Calculated properties

| compound | symmetry | case | theory | remark | result |
|---|---|---|---|---|---|
| SiO2(101) surface in the α-cristobalite phase with a silanol number of 4.9 OH/nm² (single silanols) | - | etch step (*CH2)Si(CH3)3 + HF(g) + H2O(g) → *CH3 + H2O(g) + SiF(CH3)3(g) (HF breaking the last Si-C back bond, with H2O as the proton's relay), simulation cell of 1.63 nm² | r2SCAN+rVV10 | not checked against measurements | total adsorption energy of the two co-adsorbed reactants (negative for exothermic adsorption) -1.46 eV; energy of the separated products relative to the separated reactants -1.37 eV; energy change on forming the adsorbed products from the separated reactants -2.20 eV; ΔE for desorbing both volatile reaction products 0.83 eV |
| adsorbate-free Ta (110) facet | - | surface Ta atom (bonded to 10 Ta, and to Si of the adsorbate; 0.1 Å above the adsorbate-free surface's top heavy atom) beside the adsorbed product of the step SiH3* → SiH2* + H* (earlier: SiH4 dissociates at its bond to H), adsorbed at an areal density of 0.81/nm² | PBEsol ΔSCF on r2SCAN+rVV10 geometries | its lab check passed, but had no case like this; the product may have lower forms | Ta 4f7/2 BE (vs. E_F, one-point calibration to experiment) 22.01 eV; binding energy offset of the tantalum 4f7/2 photoemission peak from the substrate's own peak 0.44 eV |
| Se-for-anion substituted Pca21 ZrO2, 3.12% of the anion sites | - | stress: 0, cell: Zr32O62Se2, polarization switching: homogeneous, path: via tetragonal | GGA-PBEsol | the same calculation in r2SCAN+rVV10 missed its lab check; the tetragonal structure is no minimum here, so the path may pass by others; real films switch at far lower fields | homogeneous-switching coercive field from the path's steepest slope, forward 12.5 MV/cm; E_c,int from the path's maximum slope, backward direction 13.0 MV/cm |
| gas-phase formation of Si(CH3)3(OCH3) and CH4 from Si(CH3)4 and CH3OH by protonolysis | - | - | ωB97X-D3(BJ) | - | ΔS of reaction at 1 bar and 298 K -1.9 J/(mol K); ZPE contribution to the enthalpy of reaction -2.2 kJ mol⁻¹ |
| reaction ZrBr4* + H* → ZrBr3* + HBr* on Al-terminated D023-ZrAl3(110) | - | - | r2SCAN+rVV10//rev-vdW-DF2 | the same calculation in rev-vdW-DF2 missed its lab check; the path's real top is probably higher; only an estimate, as no saddle converged | activation barrier with respect to the separately adsorbed reactants 2.47 eV |
| W at the Σ17 (530)[001] symmetric tilt grain boundary in bcc Mo | - | substituting for Mo, 1.15 solute atoms per nm² | r2SCAN meta-GGA | the solute's site lies off the boundary plane | shortest W-Mo contact 2.67 Å; Bader partial charge on the W solute -0.16 e; expansion normal to the boundary relative to the clean boundary 0.00 Å |
| In-Ga-Zn oxide (amorphous, 3:1:1 metal atomic ratio) | - | O atom (bonded to 2 In, 1 Ga and 1 Zn at 1.97 to 2.35 Å), no defects, quench #6 | HSE06 on r2SCAN geometries | such values missed their lab check; a learned potential made the glass | ¹⁷O quadrupole coupling constant (C_Q) -4.31 MHz |
| Ti(HCl)CpNCl2 adsorbed on N/Ti-terminated TiN(100) | - | - | rev-vdW-DF2 | some starts fell apart, so it may be short-lived | net atoms-in-molecules (AIM) charge of the adsorbate -1.41 e; ΔΦ_ads at an area of 1.34 nm² per adsorbate 0.87 eV; maximum harmonic vibrational wavenumber of the adsorbate 3121 cm-1 |
| In-Ga-Zn oxide (amorphous, 1:2:1 metal atomic ratio) | - | Ga atom (bonded to 4 O at 1.82 to 1.86 Å), no defects, quench #7 | HSE06 on r2SCAN geometries | such values missed their lab check; a learned potential made the glass | C_Q (e²qQ/h) of ⁷¹Ga 12.1 MHz |
| Ru2Si | Pnma | isolated [010] nanowire with a diameter of 0.93 nm, made, 21 atoms/cell, cell formula Ru14Si7 | RPBE on rescaled r2SCAN geometries | this method missed its lab check on elements' work functions | workfunction ϕ 4.37 eV |
| c-boron nitride | - | cobalt incorporated on the boron sublattice (CoB), neutral defect with 2 unpaired electrons | HSE06 (partly with r2SCAN force constants) + T-matrix | not checked against measurements; leaves out scattering by the defect's spin or reorientation; rough, as its electronic state depends on the k-points; the force constants are rough | lowest frequency of resonant phonon scattering, identified from phase shifts, sharp or broad 5.6 THz |
| silicon | - | interstitial nickel adjacent to a substitutional nitrogen atom (Ni_i–N_Si), total magnetization (μB): 1 for q = 0, 0 for q = -1 | HISS | such values missed their lab check | vertical emission energy for radiative capture of an electron by the defect in charge state 0 0.60 eV; E_abs for electron photoemission to the conduction band from q = -1 (vertical) 0.91 eV; vertical optical emission energy, defect to valence band, charge -1 before capture 0.52 eV; vertical excitation energy from the VBM to the defect level, initial charge state 0 0.82 eV |
| CH3F(ads) → CH3(ads) + F(ads) on NiSi(010) (Ni/Si termination, b < a < c) | - | - | r2SCAN+rVV10//rev-vdW-DF2 | not checked against measurements | surface reaction energy ΔE, each adsorbate in its own cell -3.08 eV |
| BH3(ads) → BH2(ads) + H(ads) on Ir(211) at a F precoverage of 14.6 nm⁻² | - | in-plane cell area 1.09 nm² | harmonic transition-state theory on rev-vdW-DF2 | this method missed its lab check on clean surfaces' barriers; the layer has a lower arrangement that the search missed; the barrier may be far too high, as the path may not begin at the reactant's lowest pose; the saddle has no imaginary mode on a rigid slab; the layer rearranges into a higher form than its reference, and a lower one may exist; any barrier to entering the layer is left out; the saddle is mainly another motion than the bond's breaking | log10 of the probability of reaction per impinging gas molecule at 300 °C, provided the layer does not block it 0.0 |
| monoclinic zirconium dioxide | - | yttrium incorporated on the zirconium sublattice adjacent to nitrogen incorporated on the oxygen sublattice (YZr–NO), charge -1, spin 1/2, on the O site with 4 Zr at a mean 2.21 Å, about C1 symmetry, nucleus: Y with 6 O at 2.15 to 2.34 Å and 1 N at 2.46 Å, part of the defect, 2.46 Å from the atom with the most spin | PBEsol on HSE06 geometries | this charge is never the stable one; the isotropic part lacks core polarization | ⁸⁹Y Fermi contact coupling a_iso -8.38 MHz; ⁸⁹Y dipolar hyperfine coupling constant T (A∥ = A_iso + 2T) -5.24 MHz |
| the gas-phase dissociation CoCp(CO)(thf)⁻ (in loosely held pieces) → Co(CO)(thf)⁻ (as loosely held pieces) + Cp | - | thf: tetrahydrofuran | ωB97M-V//ωB97X-D3(BJ) | not checked against measurements; spin-contaminated | dissociation energy D_0 4.12 eV |
| 4H-silicon carbide | - | magnesium incorporated on the silicon sublattice adjacent to boron incorporated on the carbon sublattice (MgSi–BC), 4H polytype, charge 0, spin 1/2, on the hexagonal site of Si and the quasi-cubic site of C, about C1 symmetry, nucleus: Si with 4 C at 1.86 to 1.88 Å, 1.86 Å from the atom with the most spin | r2SCAN on HSE06 geometries | this charge is never the stable one; the isotropic part lacks core polarization | ²⁹Si isotropic hf coupling (A_xx + A_yy + A_zz)/3 21.1 MHz; silicon-29 dipolar hyperfine coupling constant (A∥ − A_iso)/2 0.55 MHz |
| amorphous In-Zn-O with In:Zn = 1:2 | - | O atom (bonded to 2 In and 2 Zn; 3.92 Å from the defect) at an O vacancy holding one H (charge +1; as H on metal; the missing O was bonded to 2 In and 2 Zn; nearest metals Zn at 1.9 Å, In at 2.0 Å, Zn at 2.3 Å, In at 2.4 Å and Zn at 3.3 Å) | r2SCAN meta-GGA | not checked against measurements; a learned potential made the glass; without the cell's charged background, about 0.2 eV higher per unit of positive charge; with the core hole its sign may differ | initial-state ΔBE(O 1s) vs. the O mean in the defect-free film -0.26 eV; O 1s binding energy shift in the initial-state approximation, relative to the same atom without the defect -0.11 eV |
| homogeneous gas reaction in which Ta(CH3)4Cl and Al(CH3)3 swap ligands to yield Ta(CH3)5 and Al(CH3)2Cl | - | - | collision-limit rate theory on PBE0-D3(BJ)//ωB97X-D3(BJ) | not checked against measurements; no saddle was found, and the real rate may be far lower | log10 of an upper limit on the rate constant (cm³ molecule⁻¹ s⁻¹) at 100 °C in the high-pressure limit -11.6; log10 of an upper limit on the rate constant (cm³ molecule⁻¹ s⁻¹) at 200 °C in the high-pressure limit -11.1; log10 of an upper limit on the rate constant (cm³ molecule⁻¹ s⁻¹) at 300 °C in the high-pressure limit -10.7; log10 of an upper limit on the rate constant (cm³ molecule⁻¹ s⁻¹) at 400 °C in the high-pressure limit -10.4 |
| Al3InP4 | P-43m | barium incorporated on the aluminum sublattice (BaAl), ordered alloy | r2SCAN meta-GGA | this charge state isn't settled | minimum Ba–P interatomic distance in charge state +1 2.91 Å; displacement of Ba from the lattice site in charge state +1 0.67 Å |
| β-silicon nitride | P63/m | phosphorus incorporated on the nitrogen sublattice (PN), Wyckoff 6h N site, charge state -2, off-centre P, phonon–carrier scattering neglected, n_d = 1×10²⁰ cm⁻³, T = 300 K, relaxation-time approximation | HSE06 (partly with r2SCAN force constants) + T-matrix and Boltzmann transport | the same calculation in r2SCAN missed its lab check on dopants that give free carriers; the defect's scattering is probably a little low; this method makes the pure crystal's conductivity far too high | vibrational frequency below which modes carry 50% of the phonon heat flux 2.7 THz; phonon MFP at 50% thermal conductivity accumulation 510 nm |
| plasma-free ALD of W metal on W(110) with W(CO)6 and cyclohexa-1,3-diene | - | doses: 10 Pa for 2 s then 100 Pa for 10 s, with 5 s purges, chd: 1,3-cyclohexadiene | a mean-field microkinetic model on rev-vdW-DF2 (worse than guessing on published processes) | this model missed its lab check; the model has no sink for the precursor's carbon, so any that stays limits growth; no growth of W, with solid C favoured; that may be false, as this functional puts deposition too far uphill | net per-cycle W growth at 300 °C 0.00 atoms/nm²; net per-cycle W growth at 400 °C 0.00 atoms/nm² |
| gallium(III) arsenide | - | gallium antisite on the arsenic site adjacent to a gallium antisite on the arsenic site (GaAs–GaAs), charge -1, spin 1/2, about C1 symmetry, nucleus: Ga with 4 Ga at 2.37 to 2.53 Å, part of the defect, 3.59 Å from the atom with the most spin | PBEsol on HSE06 geometries | sensitive to the k-mesh; rough, as it's sensitive to the k-mesh; the isotropic part lacks core polarization | ⁶⁹Ga isotropic hyperfine coupling 2.59 MHz; dipolar hyperfine coupling T(⁶⁹Ga) (A∥ = A_iso + 2T) 8.63 MHz |
| hafnia | Pca21 | zirconium incorporated on the hafnium sublattice adjacent to titanium incorporated on the hafnium sublattice (ZrHf–TiHf), charge +1, spin 1/2, about C1 symmetry, nucleus: O with 3 Hf at 2.05 to 2.15 Å, 2.71 Å from the atom with the most spin | HSE06 hybrid DFT | a lower, rearranged state exists; the electron may be partly the host's own | oxygen-17 hyperfine interaction tensor eigenvalue closest to zero 0.50 MHz; principal component of A(¹⁷O) with the second-largest magnitude 0.71 MHz; principal component of A(¹⁷O) with the largest absolute value -18.8 MHz; core correction A_1c to the ¹⁷O Fermi-contact hyperfine coupling 5.33 MHz |
| amorphous In-Ga-O with In:Ga = 2:1 | - | O atom (bonded to 3 In and 1 Ga; 3.65 Å from the defect) at interstitial H (charge -1; as H on metal; nearest metals In at 1.8 Å, In at 2.0 Å, Ga at 2.4 Å, Ga at 3.3 Å and Ga at 3.6 Å) | r2SCAN meta-GGA | such values missed their lab check; a learned potential made the glass; usually not the lowest form at this charge | ¹⁷O quadrupole coupling constant (C_Q) -0.90 MHz; EFG tensor asymmetry 0.56 |
| reaction Al(N(CH3)2)(Me-amd)* → Al(N(CH3)2)* + Me-amd* on Al/Cu-terminated η2-CuAl(001) (axes b < c < a) | - | Me-amd: N,N'-dimethylacetamidinate | harmonic transition-state theory on r2SCAN+rVV10//rev-vdW-DF2 | the same calculation in rev-vdW-DF2 missed its lab check on barriers; the saddle has no imaginary mode on a rigid slab; DFT didn't follow the whole path | log10(k_f/s⁻¹) at 200 °C 0.5; log10(k_f/s⁻¹) at 300 °C 2.5; log10(k_f/s⁻¹) at 400 °C 3.9; log₁₀(k_−1/s⁻¹), reverse step, per site with θ = 1 for each reacting adsorbate, T = 300 °C 0.4 |
| bare (0001)-oriented Ru | - | band of the bend of CH bonded to two C and two Ru (mixed with the bend of CH bonded to two C and Ru; skeletal bend at CH bonded to two C and two Ru; the lower in wavenumber of 2 such; one mode per cell) at the reacting site before the step C5H5* → C5H4* + H* (earlier: Cp is adsorbed alone), in-plane cell area of 1.0 nm² | rev-vdW-DF2 | such values missed their lab check in r2SCAN+rVV10 | harmonic vibrational wavenumber ν̃ 767 cm-1 |
| In-Ga-Zn oxide (amorphous, 2:1:2 metal atomic ratio) | - | O atom (neighbours Ga at 1.84 Å (which has 4 O), Zn at 1.87 Å (3 O), Zn at 1.91 Å (4 O); 3.33 Å from the defect) at an O vacancy (charge 0; the missing O was bonded to 2 In and 1 Zn; nearest metals In at 1.9 Å, Zn at 2.3 Å, Zn at 2.6 Å, In at 2.7 Å and Zn at 3.2 Å) | LAK with a full core hole on r2SCAN geometries | such values missed their lab check; a learned potential made the glass; it may ionize in a larger cell | change in oxygen K-edge X-ray absorption onset energy from that of the same atom without the defect 0.01 eV; shift in the center of gravity of the O K-edge absorption relative to the same atom without the defect 0.32 eV |
| palladium segregated at the Cu(111)∥C-terminated 3C-SiC(-1-1-1) coincidence interface | - | one solute per 0.72 nm² of interface, lattice-matched at 13:9 surface cells with a 13.9° twist, mismatch strain of -1.4% and -1.4% taken up by SiC | r2SCAN meta-GGA | not checked against measurements; an idealized interface, with no sites tried inside the SiC | E_seg^FS, solute from a bulk substitutional site in Cu to the Cu fracture surface (negative = binding) -0.19 eV |
| surface reaction MoO2NBr(ads) → MoO2Br(ads) + N(ads) on the Mo/N termination of β-Mo2N(001) | - | - | optB88-vdW//rev-vdW-DF2 | this method puts whole depositions too far uphill | surface reaction energy ΔE, each adsorbate in its own cell -0.24 eV |
| freestanding (-111)-oriented monoclinic Hf0.5Zr0.5O2 (P21/c) thin film with a thickness of 6 cation layers | - | Hf and Zr in alternate planes, with 2 H2O taken up on each face, doped with 2 La for Hf and 1 O vacancy per 44 Å² cell, dopants in the second cation layer at the face with the higher vacuum level before doping | r2SCAN on r2SCAN+rVV10 geometries | the same calculation in r2SCAN+rVV10 missed its lab check | ΔE_seg referenced to the film's central layers (negative if exothermic) -0.167 eV per La |
| hollow-site C adatom dangling bond backed by three Si near the SiO2/4H-SiC interface on the polar faces (model 3) | - | 0.5 Å into the amorphous SiO2 from interface 1, the Si face, (0001), of 4H-SiC against SiO2, total charge 0, reaction: C• + H2 → C-H + H | HISS | one path at one site in one model; the same calculation in HSE06 missed its lab check | transition-state energy, E_TS, with the bare neutral dangling bond and H2 in the gas phase as the energy zero 0.54 eV; reaction energy from isolated reactants to isolated products -0.23 eV |